Relaxed structures from a DFT study of these cases:
- a 2-atom Sb cluster on hydroxylated α-Al2O3(0001), with 15.3 bridging OH per nm²
- a single Sb adatom on hydroxylated α-Al2O3(0001), with 15.3 bridging OH per nm²
- a 3-atom Sb cluster on hydroxylated α-Al2O3(0001), with 15.3 bridging OH per nm²
- a 4-atom Sb cluster on hydroxylated α-Al2O3(0001), with 15.3 bridging OH per nm²
- a 5-atom Sb cluster on hydroxylated α-Al2O3(0001), with 15.3 bridging OH per nm²
- a 6-atom Sb cluster on hydroxylated α-Al2O3(0001), with 15.3 bridging OH per nm²

They can include metastable forms and reference structures, such as a clean host or a free molecule. Learned potentials proposed many of the starting structures, and made any amorphous part.

A slab (Al49H21O84Sb2), relaxed in r2SCAN+rVV10 with the first 35 atoms held:
156
Lattice="12.5758 0 0 -6.2879 10.891 0 0 0 26" pbc="T T F"
Al 0.001 0 2
Al 8.085 1.556 2
Al 3.594 3.112 2
Al -0.897 4.668 2
Al 7.187 6.224 2
Al 2.696 7.78 2
Al -1.796 9.336 2
O 11.002 0.59 2.137
O 1.299 1.069 2.137
O 3.871 1.453 2.137
O 6.511 2.146 2.137
O 9.383 2.625 2.137
O -0.621 3.009 2.137
O 2.019 3.702 2.137
O 4.892 4.181 2.137
O 7.464 4.565 2.137
O -2.472 5.258 2.137
O 0.401 5.737 2.137
O 2.972 6.121 2.137
O 5.612 6.814 2.137
O -4.091 7.293 2.137
O -1.519 7.677 2.137
O 1.121 8.369 2.137
O 3.994 8.848 2.137
O 6.565 9.233 2.137
O -3.37 9.925 2.137
O -0.498 10.404 2.137
O 2.074 10.788 2.137
Al 5.39 1.038 3.002
Al 0.899 2.594 3.002
Al 8.984 4.149 3.002
Al 4.492 5.705 3.002
Al 0.001 7.261 3.002
Al -4.49 8.817 3.002
Al 3.594 10.373 3.002
Al 2.695 0.519 3.281
Al 10.78 2.075 3.281
Al 6.289 3.631 3.281
Al 1.797 5.186 3.281
Al -2.694 6.742 3.281
Al 5.391 8.298 3.281
Al 0.898 9.855 3.28
O 4.274 0.066 4.278
O 6.789 0.559 4.277
O 9.597 0.931 4.28
O -0.217 1.621 4.281
O 2.296 2.116 4.278
O 5.105 2.489 4.277
O 7.87 3.177 4.279
O 10.382 3.67 4.279
O 0.614 4.045 4.28
O 3.377 4.734 4.281
O 5.891 5.227 4.278
O 8.7 5.6 4.279
O -1.113 6.289 4.282
O 1.399 6.784 4.281
O 4.209 7.157 4.279
O 6.971 7.844 4.28
O -3.092 8.338 4.277
O -0.282 8.711 4.281
O 2.478 9.4 4.282
O 4.991 9.893 4.28
O -4.776 10.268 4.278
Al 2.697 7.778 5.146
Al 8.084 1.556 5.152
Al 3.593 3.11 5.152
Al -0.897 4.666 5.154
Al 7.19 6.221 5.153
Al -1.797 9.335 5.151
Al -6.286 10.89 5.153
Al 5.386 1.041 5.61
Al 0.895 2.593 5.613
Al 8.982 4.148 5.614
Al 4.492 5.704 5.61
Al -0.003 7.263 5.615
Al -4.493 8.816 5.612
Al 3.591 10.375 5.61
O 8.359 0.112 6.468
O 11.185 0.476 6.471
O 1.111 0.963 6.467
O 3.867 1.677 6.463
O 6.697 2.037 6.458
O 9.198 2.516 6.468
O -0.622 3.233 6.467
O 2.201 3.589 6.469
O 4.704 4.076 6.467
O 7.463 4.787 6.465
O -2.287 5.145 6.47
O 0.215 5.635 6.47
O 2.969 6.343 6.46
O 5.798 6.701 6.466
O 8.3 7.187 6.467
O -1.521 7.9 6.466
O 1.307 8.261 6.484
O 3.806 8.744 6.472
O 6.564 9.456 6.464
O -3.189 9.811 6.467
O -0.692 10.298 6.456
Al 2.696 0.516 7.389
Al 10.782 2.073 7.394
Al 6.289 3.628 7.389
Al 1.796 5.182 7.387
Al -2.693 6.74 7.393
Al 5.4 8.296 7.388
Al 0.877 9.862 7.384
Al 12.556 0.02 7.726
Al 8.063 1.576 7.724
Al 3.571 3.13 7.725
Al -0.921 4.687 7.728
Al 7.167 6.241 7.725
Al 2.687 7.783 7.708
Al -1.822 9.352 7.723
O 6.92 0.448 8.566
H 4.821 0.6 8.641
O 9.603 1.09 8.567
O -0.422 1.54 8.63
O 2.444 1.999 8.61
O 5.112 2.656 8.566
O 7.66 3.094 8.629
O -2.047 3.553 8.61
O 0.623 4.219 8.572
O 3.171 4.656 8.625
O 6.038 5.111 8.609
H 3.931 5.261 8.644
O 8.706 5.765 8.57
O -1.322 6.208 8.631
O 1.565 6.677 8.625
O 4.225 7.317 8.556
O 6.766 7.764 8.628
O -2.943 8.222 8.612
O -0.274 8.892 8.577
O 2.313 9.334 8.641
O 5.138 9.778 8.609
H 3.053 9.973 8.596
O -4.769 10.432 8.568
O -2.22 10.876 8.622
H 0.331 2.154 8.656
H 8.412 3.709 8.657
H -0.573 6.827 8.668
H 7.52 8.377 8.655
H 2.831 1.717 9.442
H -1.673 3.272 9.448
H 6.42 4.827 9.442
H 1.976 6.355 9.432
H -2.557 7.948 9.447
H 5.517 9.494 9.446
H 7.132 0.251 9.486
H 9.75 1.318 9.486
H 5.287 2.884 9.478
H 0.784 4.47 9.481
H 8.875 6.015 9.478
H 4.411 7.514 9.475
H -0.16 9.184 9.488
H -4.598 10.68 9.477
Sb 2.346 9.045 11.209
Sb 0.585 10.513 12.216

A slab (Al49H21O84Sb2), relaxed in r2SCAN+rVV10 with the first 35 atoms held:
156
Lattice="12.5758 0 0 -6.2879 10.891 0 0 0 26" pbc="T T F"
Al 0.001 0 2
Al 8.085 1.556 2
Al 3.594 3.112 2
Al -0.897 4.668 2
Al 7.187 6.224 2
Al 2.696 7.78 2
Al -1.796 9.336 2
O 11.002 0.59 2.137
O 1.299 1.069 2.137
O 3.871 1.453 2.137
O 6.511 2.146 2.137
O 9.383 2.625 2.137
O -0.621 3.009 2.137
O 2.019 3.702 2.137
O 4.892 4.181 2.137
O 7.464 4.565 2.137
O -2.472 5.258 2.137
O 0.401 5.737 2.137
O 2.972 6.121 2.137
O 5.612 6.814 2.137
O -4.091 7.293 2.137
O -1.519 7.677 2.137
O 1.121 8.369 2.137
O 3.994 8.848 2.137
O 6.565 9.233 2.137
O -3.37 9.925 2.137
O -0.498 10.404 2.137
O 2.074 10.788 2.137
Al 5.39 1.038 3.002
Al 0.899 2.594 3.002
Al 8.984 4.149 3.002
Al 4.492 5.705 3.002
Al 0.001 7.261 3.002
Al -4.49 8.817 3.002
Al 3.594 10.373 3.002
Al 2.695 0.519 3.282
Al 10.782 2.075 3.281
Al 6.287 3.633 3.28
Al 1.798 5.187 3.282
Al -2.694 6.742 3.281
Al 5.39 8.299 3.281
Al 0.898 9.853 3.28
O 4.276 0.065 4.282
O 6.786 0.56 4.281
O 9.596 0.933 4.279
O -0.214 1.62 4.281
O 2.301 2.113 4.281
O 5.106 2.488 4.282
O 7.867 3.178 4.279
O 10.383 3.67 4.277
O 0.618 4.042 4.279
O 3.376 4.735 4.279
O 5.891 5.228 4.277
O 8.7 5.6 4.279
O -1.113 6.286 4.282
O 1.398 6.783 4.278
O 4.207 7.159 4.278
O 6.972 7.846 4.28
O -3.092 8.337 4.278
O -0.285 8.713 4.28
O 2.477 9.403 4.282
O 4.991 9.895 4.278
O -4.774 10.268 4.28
Al 8.085 1.558 5.14
Al -1.797 9.333 5.15
Al 3.593 3.115 5.159
Al -0.892 4.661 5.154
Al 7.187 6.224 5.154
Al 2.695 7.779 5.154
Al -6.286 10.889 5.154
Al 5.387 1.04 5.61
Al 0.903 2.59 5.616
Al 8.984 4.152 5.606
Al 4.488 5.714 5.612
Al -0.001 7.253 5.612
Al -4.497 8.815 5.613
Al 3.59 10.374 5.613
O 8.345 0.123 6.462
O 11.187 0.479 6.465
O 1.119 0.962 6.472
O 3.88 1.664 6.48
O 6.694 2.048 6.478
O 9.2 2.519 6.459
O -0.619 3.227 6.465
O 2.213 3.578 6.472
O 4.701 4.078 6.456
O 7.467 4.792 6.462
O -2.284 5.136 6.467
O 0.22 5.625 6.468
O 2.971 6.35 6.465
O 5.798 6.713 6.461
O 8.302 7.185 6.468
O -1.523 7.889 6.464
O 1.299 8.258 6.466
O 3.8 8.749 6.469
O 6.563 9.457 6.465
O -3.188 9.806 6.471
O -0.693 10.3 6.474
Al 2.702 0.511 7.4
Al 10.789 2.068 7.397
Al 6.28 3.671 7.379
Al 1.812 5.177 7.391
Al -2.692 6.718 7.391
Al 5.385 8.302 7.395
Al 0.885 9.85 7.381
Al 12.558 0.02 7.725
Al 8.084 1.575 7.691
Al 3.604 3.118 7.742
Al -0.907 4.675 7.728
Al 7.17 6.262 7.731
Al 2.663 7.81 7.729
Al -1.838 9.309 7.718
O 9.599 1.091 8.549
O 6.877 0.515 8.61
O -0.419 1.54 8.628
O 2.486 1.985 8.625
O 5.163 2.774 8.634
O 7.718 3.121 8.617
O -2.051 3.552 8.6
H 8.474 3.743 8.588
O 0.634 4.199 8.568
O 3.181 4.652 8.614
O 6.013 5.146 8.553
H 3.936 5.264 8.642
O 8.704 5.747 8.566
O -1.315 6.195 8.629
O 1.546 6.667 8.612
O 4.202 7.344 8.577
O 6.761 7.775 8.632
O -2.955 8.186 8.608
O -0.28 8.892 8.562
O 2.242 9.346 8.617
O 5.134 9.789 8.604
O -4.767 10.432 8.574
H 4.892 0.376 8.716
H 0.324 2.165 8.658
H -0.556 6.801 8.651
H 7.505 8.4 8.661
H 2.992 9.963 8.659
O -2.241 10.807 8.662
H 5.556 1.905 8.771
H 1.935 6.385 9.444
H 7.23 0.283 9.479
H 9.717 1.284 9.484
H 2.864 1.736 9.472
H -1.731 3.273 9.461
H 0.805 4.432 9.48
H 6.16 4.866 9.459
H 8.866 5.983 9.48
H 4.369 7.594 9.485
H -2.579 7.918 9.45
H -0.079 9.068 9.481
H 5.492 9.525 9.454
H -4.608 10.691 9.481
Sb 7.445 3.116 11.231
Sb 8.557 1.094 12.197

A slab (Al49H21O84Sb2), relaxed in PBEsol with the first 35 atoms held:
156
Lattice="12.5758 0 0 -6.2879 10.891 0 0 0 26" pbc="T T F"
Al 0.001 0 2
Al 8.085 1.556 2
Al 3.594 3.112 2
Al -0.897 4.668 2
Al 7.187 6.224 2
Al 2.696 7.78 2
Al -1.796 9.336 2
O 11.002 0.59 2.137
O 1.299 1.069 2.137
O 3.871 1.453 2.137
O 6.511 2.146 2.137
O 9.383 2.625 2.137
O -0.621 3.009 2.137
O 2.019 3.702 2.137
O 4.892 4.181 2.137
O 7.464 4.565 2.137
O -2.472 5.258 2.137
O 0.401 5.737 2.137
O 2.972 6.121 2.137
O 5.612 6.814 2.137
O -4.091 7.293 2.137
O -1.519 7.677 2.137
O 1.121 8.369 2.137
O 3.994 8.848 2.137
O 6.565 9.233 2.137
O -3.37 9.925 2.137
O -0.498 10.404 2.137
O 2.074 10.788 2.137
Al 5.39 1.038 3.002
Al 0.899 2.594 3.002
Al 8.984 4.149 3.002
Al 4.492 5.705 3.002
Al 0.001 7.261 3.002
Al -4.49 8.817 3.002
Al 3.594 10.373 3.002
Al 2.695 0.519 3.293
Al 10.78 2.075 3.293
Al 6.289 3.631 3.292
Al 1.797 5.186 3.293
Al -2.694 6.742 3.293
Al 5.392 8.299 3.292
Al 0.898 9.855 3.292
O 4.273 0.068 4.288
O 6.788 0.556 4.287
O 9.599 0.931 4.29
O -0.218 1.623 4.291
O 2.295 2.114 4.287
O 5.108 2.489 4.287
O 7.869 3.179 4.289
O 10.381 3.668 4.289
O 0.617 4.046 4.289
O 3.376 4.736 4.29
O 5.889 5.225 4.287
O 8.703 5.6 4.288
O -1.115 6.291 4.291
O 1.398 6.783 4.291
O 4.212 7.157 4.288
O 6.969 7.846 4.29
O -3.093 8.336 4.287
O -0.279 8.711 4.291
O 2.477 9.402 4.291
O 4.989 9.891 4.289
O -4.773 10.268 4.287
Al 8.084 1.555 5.166
Al 3.594 3.11 5.164
Al -0.897 4.667 5.166
Al 7.19 6.221 5.165
Al 2.698 7.778 5.157
Al -1.797 9.335 5.164
Al -6.286 10.889 5.165
Al 5.385 1.04 5.622
Al 0.894 2.593 5.624
Al 8.981 4.147 5.626
Al 4.493 5.703 5.622
Al -0.003 7.264 5.627
Al -4.494 8.815 5.623
Al 3.59 10.375 5.623
O 8.356 0.111 6.488
O 11.186 0.476 6.488
O 1.112 0.963 6.483
O 3.866 1.679 6.478
O 6.698 2.036 6.478
O 9.198 2.514 6.486
O -0.622 3.235 6.483
O 2.202 3.589 6.487
O 4.705 4.075 6.483
O 7.462 4.788 6.48
O -2.287 5.144 6.489
O 0.216 5.634 6.488
O 2.968 6.343 6.475
O 5.798 6.7 6.485
O 8.3 7.185 6.484
O -1.522 7.9 6.483
O 1.309 8.263 6.504
O 3.807 8.744 6.49
O 6.563 9.457 6.48
O -3.189 9.811 6.485
O -0.692 10.296 6.475
Al 2.696 0.517 7.407
Al 10.783 2.072 7.413
Al 6.29 3.627 7.408
Al 1.796 5.181 7.406
Al -2.694 6.739 7.412
Al 5.401 8.296 7.408
Al 0.874 9.862 7.409
Al 2.689 7.781 7.73
Al 12.555 0.022 7.752
Al 8.062 1.575 7.754
Al 3.569 3.131 7.751
Al -0.923 4.688 7.754
Al 7.165 6.242 7.751
Al -1.824 9.353 7.752
O 6.909 0.445 8.601
O 9.609 1.069 8.591
O 2.439 1.994 8.644
O 5.114 2.642 8.593
O 10.524 3.547 8.644
O 0.626 4.206 8.6
O 6.034 5.106 8.643
O 8.709 5.748 8.597
O 4.229 7.3 8.585
O -2.949 8.216 8.648
O -0.272 8.878 8.608
O 5.135 9.773 8.645
H 3.07 9.999 8.625
O -4.765 10.417 8.595
H 4.84 0.616 8.655
O -0.417 1.55 8.66
H 0.351 2.17 8.675
O 7.665 3.103 8.66
H 8.431 3.727 8.675
O 3.175 4.665 8.655
H 3.95 5.278 8.662
O -1.318 6.217 8.662
O 1.564 6.673 8.663
H -0.558 6.846 8.684
O 6.772 7.773 8.658
H 7.539 8.395 8.672
O 2.324 9.339 8.675
O -2.218 10.887 8.652
H 2.884 1.674 9.447
H 6.472 4.785 9.449
H 2.034 6.315 9.437
H 7.121 0.231 9.534
H 9.757 1.322 9.514
H 5.289 2.91 9.505
H -1.622 3.227 9.455
H 0.785 4.499 9.508
H 8.878 6.038 9.504
H 4.392 7.55 9.507
H -2.507 7.905 9.456
H -0.145 9.186 9.526
H 5.567 9.453 9.455
H -4.593 10.703 9.502
Sb 2.306 8.986 11.178
Sb 0.545 10.456 12.201

A slab (Al49H21O84Sb2), relaxed in rev-vdW-DF2 with the first 35 atoms held:
156
Lattice="12.5758 0 0 -6.2879 10.891 0 0 0 26" pbc="T T F"
Al 0.001 0 2
Al 8.085 1.556 2
Al 3.594 3.112 2
Al -0.897 4.668 2
Al 7.187 6.224 2
Al 2.696 7.78 2
Al -1.796 9.336 2
O 11.002 0.59 2.137
O 1.299 1.069 2.137
O 3.871 1.453 2.137
O 6.511 2.146 2.137
O 9.383 2.625 2.137
O -0.621 3.009 2.137
O 2.019 3.702 2.137
O 4.892 4.181 2.137
O 7.464 4.565 2.137
O -2.472 5.258 2.137
O 0.401 5.737 2.137
O 2.972 6.121 2.137
O 5.612 6.814 2.137
O -4.091 7.293 2.137
O -1.519 7.677 2.137
O 1.121 8.369 2.137
O 3.994 8.848 2.137
O 6.565 9.233 2.137
O -3.37 9.925 2.137
O -0.498 10.404 2.137
O 2.074 10.788 2.137
Al 5.39 1.038 3.002
Al 0.899 2.594 3.002
Al 8.984 4.149 3.002
Al 4.492 5.705 3.002
Al 0.001 7.261 3.002
Al -4.49 8.817 3.002
Al 3.594 10.373 3.002
Al 2.695 0.519 3.301
Al 10.78 2.075 3.301
Al 6.289 3.631 3.3
Al 1.797 5.186 3.301
Al -2.694 6.742 3.301
Al 5.391 8.299 3.3
Al 0.898 9.855 3.3
O 4.272 0.066 4.297
O 6.789 0.557 4.295
O 9.598 0.933 4.299
O -0.219 1.621 4.3
O 2.297 2.114 4.296
O 5.106 2.49 4.296
O 7.868 3.178 4.299
O 10.383 3.669 4.298
O 0.616 4.047 4.299
O 3.375 4.734 4.3
O 5.891 5.225 4.297
O 8.702 5.601 4.298
O -1.115 6.289 4.301
O 1.399 6.783 4.299
O 4.21 7.158 4.298
O 6.969 7.845 4.3
O -3.092 8.336 4.296
O -0.281 8.712 4.3
O 2.477 9.4 4.3
O 4.991 9.892 4.299
O -4.775 10.269 4.297
Al 8.084 1.556 5.179
Al 3.594 3.11 5.18
Al -0.897 4.666 5.181
Al 7.19 6.221 5.18
Al 2.697 7.778 5.173
Al -1.797 9.334 5.178
Al -6.286 10.889 5.18
Al 5.386 1.041 5.638
Al 0.895 2.593 5.641
Al 8.982 4.148 5.642
Al 4.493 5.704 5.639
Al -0.003 7.263 5.643
Al -4.493 8.816 5.64
Al 3.59 10.375 5.638
O 8.358 0.112 6.507
O 11.184 0.478 6.509
O 1.113 0.963 6.505
O 3.868 1.677 6.502
O 6.696 2.039 6.497
O 9.2 2.516 6.506
O -0.621 3.233 6.506
O 2.201 3.591 6.507
O 4.706 4.076 6.506
O 7.463 4.787 6.504
O -2.288 5.147 6.509
O 0.217 5.634 6.508
O 2.97 6.343 6.5
O 5.797 6.703 6.504
O 8.301 7.187 6.506
O -1.52 7.899 6.506
O 1.305 8.262 6.524
O 3.809 8.743 6.509
O 6.564 9.455 6.503
O -3.19 9.813 6.505
O -0.691 10.297 6.495
Al 2.697 0.517 7.435
Al 10.783 2.073 7.441
Al 6.29 3.627 7.435
Al 1.797 5.183 7.433
Al -2.693 6.74 7.44
Al 5.401 8.297 7.435
Al 0.877 9.862 7.432
Al 12.555 0.022 7.778
Al 8.063 1.576 7.777
Al 3.569 3.131 7.778
Al -0.922 4.689 7.78
Al 7.166 6.242 7.777
Al 2.687 7.785 7.76
Al -1.823 9.353 7.776
O 6.908 0.45 8.626
O 9.607 1.075 8.623
O 5.115 2.64 8.622
O 0.626 4.204 8.628
O 8.709 5.75 8.627
O 4.228 7.3 8.612
O -0.272 8.876 8.633
O -4.765 10.418 8.625
H 4.836 0.612 8.699
O -0.418 1.546 8.692
O 2.433 2.001 8.67
H 0.347 2.166 8.719
O 7.665 3.099 8.691
O 10.518 3.554 8.671
H 8.427 3.721 8.719
O 3.175 4.662 8.687
O 6.027 5.112 8.669
H 3.946 5.274 8.706
O -1.318 6.215 8.694
O 1.553 6.679 8.683
H -0.558 6.839 8.729
O 6.771 7.77 8.69
O -2.954 8.223 8.673
H 7.535 8.39 8.717
O 2.317 9.338 8.704
O 5.129 9.78 8.669
H 3.068 9.986 8.665
O -2.216 10.883 8.684
H 9.753 1.313 9.55
H 2.833 1.71 9.505
H 5.288 2.882 9.542
H -1.67 3.264 9.511
H 0.787 4.468 9.545
H 6.423 4.819 9.506
H 8.877 6.012 9.542
H 1.975 6.351 9.494
H 4.409 7.514 9.538
H -2.554 7.941 9.511
H 5.519 9.489 9.509
H -4.595 10.677 9.541
H 7.128 0.248 9.556
H -0.156 9.173 9.553
Sb 2.313 9.044 11.319
Sb 0.524 10.54 12.299

A slab (Al49H21O84Sb3, net moment 1 μB), relaxed in r2SCAN+rVV10 with the first 35 atoms held:
157
Lattice="12.5758 0 0 -6.2879 10.891 0 0 0 26" pbc="T T F"
Al 0.001 0 2
Al 8.085 1.556 2
Al 3.594 3.112 2
Al -0.897 4.668 2
Al 7.187 6.224 2
Al 2.696 7.78 2
Al -1.796 9.336 2
O 11.002 0.59 2.137
O 1.299 1.069 2.137
O 3.871 1.453 2.137
O 6.511 2.146 2.137
O 9.383 2.625 2.137
O -0.621 3.009 2.137
O 2.019 3.702 2.137
O 4.892 4.181 2.137
O 7.464 4.565 2.137
O -2.472 5.258 2.137
O 0.401 5.737 2.137
O 2.972 6.121 2.137
O 5.612 6.814 2.137
O -4.091 7.293 2.137
O -1.519 7.677 2.137
O 1.121 8.369 2.137
O 3.994 8.848 2.137
O 6.565 9.233 2.137
O -3.37 9.925 2.137
O -0.498 10.404 2.137
O 2.074 10.788 2.137
Al 5.39 1.038 3.002
Al 0.899 2.594 3.002
Al 8.984 4.149 3.002
Al 4.492 5.705 3.002
Al 0.001 7.261 3.002
Al -4.49 8.817 3.002
Al 3.594 10.373 3.002
Al 2.695 0.52 3.278
Al 10.779 2.075 3.277
Al 6.289 3.632 3.279
Al 1.798 5.187 3.278
Al -2.694 6.741 3.279
Al 5.39 8.298 3.279
Al 0.901 9.854 3.277
O 4.274 0.062 4.282
O 6.786 0.557 4.278
O 9.596 0.932 4.275
O -0.217 1.622 4.276
O 2.299 2.115 4.276
O 5.102 2.486 4.279
O 7.869 3.177 4.277
O 10.381 3.672 4.275
O 0.612 4.045 4.276
O 3.379 4.732 4.276
O 5.891 5.227 4.277
O 8.699 5.602 4.278
O -1.114 6.29 4.279
O 1.4 6.783 4.276
O 4.209 7.156 4.277
O 6.972 7.846 4.281
O -3.092 8.344 4.285
O -0.283 8.713 4.278
O 2.481 9.398 4.278
O 4.994 9.894 4.276
O -4.772 10.268 4.283
Al 12.574 0.001 5.148
Al -1.79 9.334 5.144
Al 8.085 1.555 5.151
Al 3.592 3.113 5.151
Al -0.899 4.666 5.153
Al 7.187 6.223 5.156
Al 2.699 7.776 5.154
Al 5.389 1.04 5.609
Al 0.893 2.6 5.606
Al 8.978 4.148 5.61
Al 4.491 5.703 5.612
Al 0.005 7.258 5.608
Al -4.493 8.819 5.615
Al 3.589 10.37 5.609
O 8.361 0.119 6.46
O 11.182 0.474 6.466
O 1.102 0.966 6.455
O 3.868 1.658 6.474
O 6.696 2.035 6.457
O 9.198 2.519 6.462
O -0.623 3.232 6.463
O 2.207 3.591 6.455
O 4.706 4.069 6.463
O 7.463 4.79 6.465
O -2.289 5.143 6.466
O 0.213 5.631 6.466
O 2.974 6.343 6.463
O 5.797 6.7 6.47
O 8.3 7.191 6.469
O -1.521 7.898 6.457
O 1.307 8.256 6.464
O 3.81 8.743 6.466
O 6.568 9.457 6.47
O -3.186 9.823 6.505
O -0.692 10.298 6.477
Al 2.663 0.535 7.378
Al 10.777 2.072 7.392
Al 6.292 3.626 7.398
Al 1.801 5.183 7.389
Al -2.697 6.732 7.385
Al 5.391 8.293 7.397
Al 0.915 9.851 7.396
Al 12.545 0.015 7.715
Al 8.065 1.576 7.718
Al 3.579 3.134 7.722
Al -0.919 4.684 7.724
Al 7.163 6.238 7.731
Al 2.677 7.797 7.724
Al -1.794 9.325 7.702
O 6.916 0.449 8.567
H 4.89 0.621 8.636
O 9.602 1.097 8.564
O -0.422 1.54 8.621
O 2.437 2.001 8.565
H 0.324 2.164 8.63
O 5.116 2.644 8.554
O 7.663 3.093 8.621
O -2.047 3.554 8.607
O 0.623 4.209 8.564
O 3.167 4.65 8.621
O 6.032 5.107 8.602
O 8.71 5.772 8.567
O -1.322 6.21 8.621
O 1.546 6.666 8.606
H -0.56 6.814 8.643
O 4.215 7.321 8.57
O 6.764 7.761 8.632
O -2.929 8.23 8.613
O -0.262 8.868 8.558
O 2.271 9.317 8.626
O 5.143 9.777 8.611
O -4.768 10.467 8.596
H 8.415 3.707 8.656
H 3.923 5.26 8.662
H 7.517 8.373 8.674
H 3.014 9.941 8.671
O -2.149 10.877 8.703
H -1.669 3.274 9.445
H 1.927 6.385 9.442
H -2.538 7.904 9.429
H 5.526 9.503 9.448
H 7.166 0.253 9.475
H 9.747 1.341 9.478
H 2.672 1.872 9.495
H 5.269 2.794 9.49
H 0.801 4.441 9.476
H 6.365 4.822 9.457
H 8.874 5.996 9.483
H 4.379 7.569 9.48
H -0.042 9.039 9.475
H -4.731 10.851 9.477
Sb -2.328 10.452 11.008
Sb 6.002 1.077 12.071
Sb 3.385 2.023 12.092

A slab (Al49H21O84Sb3, net moment 1 μB), relaxed in r2SCAN+rVV10 with the first 35 atoms held:
157
Lattice="12.5758 0 0 -6.2879 10.891 0 0 0 26" pbc="T T F"
Al 0.001 0 2
Al 8.085 1.556 2
Al 3.594 3.112 2
Al -0.897 4.668 2
Al 7.187 6.224 2
Al 2.696 7.78 2
Al -1.796 9.336 2
O 11.002 0.59 2.137
O 1.299 1.069 2.137
O 3.871 1.453 2.137
O 6.511 2.146 2.137
O 9.383 2.625 2.137
O -0.621 3.009 2.137
O 2.019 3.702 2.137
O 4.892 4.181 2.137
O 7.464 4.565 2.137
O -2.472 5.258 2.137
O 0.401 5.737 2.137
O 2.972 6.121 2.137
O 5.612 6.814 2.137
O -4.091 7.293 2.137
O -1.519 7.677 2.137
O 1.121 8.369 2.137
O 3.994 8.848 2.137
O 6.565 9.233 2.137
O -3.37 9.925 2.137
O -0.498 10.404 2.137
O 2.074 10.788 2.137
Al 5.39 1.038 3.002
Al 0.899 2.594 3.002
Al 8.984 4.149 3.002
Al 4.492 5.705 3.002
Al 0.001 7.261 3.002
Al -4.49 8.817 3.002
Al 3.594 10.373 3.002
Al 2.696 0.519 3.28
Al 10.78 2.075 3.279
Al 6.289 3.631 3.279
Al 1.797 5.187 3.28
Al -2.694 6.743 3.279
Al 5.39 8.299 3.279
Al 0.899 9.854 3.28
O 4.275 0.065 4.281
O 6.789 0.56 4.279
O 9.598 0.933 4.28
O -0.216 1.621 4.281
O 2.297 2.115 4.278
O 5.106 2.489 4.279
O 7.869 3.176 4.281
O 10.382 3.671 4.278
O 0.615 4.044 4.279
O 3.377 4.733 4.28
O 5.89 5.227 4.277
O 8.699 5.6 4.278
O -1.114 6.289 4.281
O 1.399 6.783 4.279
O 4.207 7.156 4.279
O 6.97 7.845 4.279
O -3.092 8.339 4.278
O -0.284 8.712 4.279
O 2.479 9.401 4.281
O 4.992 9.895 4.279
O -4.775 10.268 4.279
Al 7.187 6.223 5.149
Al 8.086 1.554 5.153
Al 3.595 3.111 5.153
Al -0.896 4.666 5.152
Al 2.696 7.778 5.153
Al -1.795 9.334 5.154
Al -6.286 10.889 5.153
Al 5.387 1.038 5.612
Al 0.896 2.594 5.611
Al 8.981 4.151 5.609
Al 4.488 5.706 5.61
Al -0.002 7.262 5.611
Al -4.493 8.818 5.61
Al 3.591 10.373 5.611
O 8.361 0.122 6.466
O 11.185 0.477 6.47
O 1.112 0.964 6.468
O 3.87 1.677 6.466
O 6.694 2.033 6.472
O 9.196 2.522 6.469
O -0.621 3.232 6.465
O 2.202 3.589 6.469
O 4.703 4.076 6.465
O 7.46 4.786 6.46
O -2.287 5.143 6.468
O 0.214 5.633 6.467
O 2.971 6.345 6.465
O 5.796 6.703 6.466
O 8.298 7.188 6.462
O -1.52 7.901 6.465
O 1.304 8.256 6.47
O 3.807 8.744 6.468
O 6.565 9.456 6.466
O -3.187 9.812 6.47
O -0.685 10.3 6.469
Al 2.696 0.517 7.39
Al 10.782 2.073 7.387
Al 6.285 3.63 7.388
Al 1.798 5.186 7.389
Al -2.692 6.741 7.387
Al 5.391 8.296 7.389
Al 0.899 9.852 7.39
Al 12.555 0.019 7.724
Al 8.064 1.574 7.723
Al 3.57 3.131 7.723
Al -0.919 4.689 7.723
Al 7.166 6.241 7.715
Al 2.673 7.8 7.724
Al -1.819 9.354 7.726
O 8.71 5.762 8.549
O 6.94 0.444 8.616
O 9.605 1.101 8.572
O -0.421 1.542 8.63
O 2.446 1.998 8.612
O 5.112 2.658 8.574
O 7.666 3.102 8.629
O -2.037 3.553 8.619
H 8.414 3.725 8.624
O 0.622 4.211 8.571
O 3.172 4.654 8.629
O 6.033 5.114 8.598
H 3.926 5.268 8.648
O -1.322 6.209 8.63
O 1.55 6.666 8.613
O 4.216 7.323 8.57
O 6.768 7.762 8.63
O -2.949 8.221 8.608
O -0.277 8.878 8.57
O 2.273 9.322 8.63
O 5.143 9.776 8.612
O -4.768 10.433 8.57
O -2.219 10.876 8.631
H 4.823 0.599 8.656
H 0.336 2.153 8.65
H -0.57 6.826 8.656
H 7.524 8.375 8.65
H 3.027 9.936 8.653
H 7.342 0.152 9.438
H 2.844 1.714 9.439
H -1.61 3.249 9.425
H 1.949 6.381 9.439
H -2.578 7.937 9.447
H 5.538 9.494 9.441
H 9.77 1.371 9.476
H 5.266 2.939 9.477
H 0.786 4.479 9.475
H 6.398 4.863 9.452
H 8.864 6.004 9.465
H 4.379 7.579 9.478
H -0.114 9.135 9.478
H -4.601 10.693 9.476
Sb 8.601 4.059 11.78
Sb 7.253 6.428 11.91
Sb 7.848 4.848 14.239
